First-principles data

## In3 P1 Sb2 (Pmm2)
hybrid DFT (HSE06) results
remark: doubtful: it includes the strain energy of another functional's geometry
formation energy: -0.23 eV per atom